Calculated properties

Q: What does r2SCANh give for SnNb2O6 [C2/c] (on the r2SCAN structure)?
A: The computed least direct gap is 2.61 eV.